thallium zinc telluride (Tl2ZnTe2) (Ibam, #72) by G0W0 with spin-orbit coupling → calculated energy gap 1.06 eV
Mg2HfO4 (P4122) by HSE06 → atomic volume 11.7 Å3/atom
(100)-oriented spinel Al2CdSe4 surface by r2SCAN+rVV10 → surface energy γ 0.59 J/m^2
Ti4MoC5 (I4/m) by r2SCAN → G 212 GPa, Young's modulus E 509 GPa
(010)-oriented AlZnON surface (Pmc21, #26) by r2SCAN+rVV10 → semilocal electron affinity χ = E_vac − E_C 3.73 eV, semilocal ionisation potential IP = E_vac − E_V 6.19 eV
Ba-Rh-Ga compound Ba2RhGa (R3m, #160) by r2SCAN+rVV10 → atomic volume 36.3 Å3/atom
scandium aluminum oxide (Sc9Al3O2) (P-3m1, #164) by r2SCAN → elongation of the equilibrium crystal habit 1.01, particle flatness (Wulff model) 1, Wulff area fraction of the main facet family 38 %, area-averaged γ of the equilibrium crystal shape (ECS) 1.34 J/m^2, formation energy of a 5 nm nanoparticle -0.988 eV per atom, sphericity (Wulff construction) 0.94
cubic sodium tungsten bronze W4Na3O12 (Im-3, #204) by r2SCAN → net spin moment 0.00 μB/atom
Ca-Pd-Ga compound Ca3Pd2Ga9 (Immm, #71) by r2SCAN → atomic volume 18.4 Å3/atom
Zr2La2O7 pyrochlore, ion: O, by: vacancy, directions: 3 by a learned potential (on structures that it relaxed and DFT didn't) → O vacancy migration barrier for 3D diffusion (machine-learning potential) 0.75 eV
potassium lanthanum telluride (KLaTe2) (R-3m, #166) by r2SCAN+rVV10 → B_0 29 GPa
nickel rhodium phosphide (NiRhP) (P4/nmm, #129), (110) face, spin-restricted by r2SCAN → surface energy γ 1.81 J/m^2
Ho2GeSi (Amm2, #38) by r2SCAN (remark: 4f moments left out) → net spin moment 0.00 μB/atom
molybdenum boride (MoB3) (R-3m, #166), dilute Nb dopant by r2SCAN → solution energy of Nb on the Mo site -2.16 eV, E_sol(Nb_Mo) at the solubility limit 0.28 eV, ΔV per Nb-for-Mo substitution 2.6 Å3
manganese copper gallium nitride (Mn4Cu2Ga2N) (P4/mmm, #123) by r2SCAN → G 58 GPa, Young's modulus E 146 GPa
BaGeAs2O8 (C2/m, #12) by r2SCAN → net spin moment 0.00 μB/atom
barium thulium chloride (Ba2TmCl7) (P21/c, #14) by HSE06 (remark: 4f levels left out) → calculated minimum direct band gap 6.42 eV
Y-Pt-Ag compound Y3PtAg2 (P-3m1, #164) by r2SCAN → G 33 GPa, Young's modulus E 88 GPa
rubidium tantalum selenide (Rb3TaSe4) (Pnma, #62) by r2SCAN → ion-clamped dielectric constant (r²SCAN) 3.82
Pd7Se4 (P21212) by r2SCAN (remark: with most of the surface rearranged) → elongation of the equilibrium crystal habit 1.08, particle flatness (Wulff model) 1.1, Wulff area fraction of the main facet family 38 %, area-averaged γ of the equilibrium crystal shape (ECS) 0.80 J/m^2, formation energy of a 5 nm nanoparticle -0.189 eV per atom, sphericity (Wulff construction) 0.94
ZnAlSbTe (Pmm2) by r2SCAN+rVV10 → atomic volume 28.7 Å3/atom
calcium hafnium ruthenium oxide (Ca24Hf3RuO32) (Pm-3m, #221) by PBE0 (remark: the magnetic order is undecided) → net spin moment 0.03 μB/atom
lithium tin selenide (Li4Sn3Se8) (C2/m, #12) by r2SCAN → calculated minimum direct band gap 0.09 eV
(10-1)-oriented NbS3-HP surface (P21/m, #11) by rev-vdW-DF2 → work function 5.20 eV